{"formula": "low-density amorphous structure of InGaZnO4 at 5.24 grams per cubic centimetre", "case": "O atom (bonded to 3 In and 1 Zn; 3.86 Å from the defect) at an O vacancy holding one H (charge +1; as H on metal; the missing O was bonded to 2 In, 1 Ga and 1 Zn; nearest metals Ga at 1.8 Å, Zn at 2.0 Å, In at 2.5 Å, In at 3.1 Å and In at 3.7 Å)", "xc": "LAK on r²SCAN geometries", "remark": "such values missed their lab check; a learned potential made the glass", "C_Q(¹⁷O) [MHz]": 2.22}